First-principles data

Nb6 Pt1 Sn1 (space group Pm-3) | r2SCAN | net magnetization 0.10 T | spin polarization of the density of states at the Fermi level 3 %
P1 Sc3 (space group Pnma) | r2SCAN | phosphorus electric field gradient (Vzz) -2.18 ×10²¹ V/m² | EFG asymmetry (P) 0.02